Computed values

When BaPbAl4Te8 (P422) (-1.5% biaxial strain in the (001) plane) is calculated with vdW-DF-cx, the calculated Eg (direct) is 1.716 eV.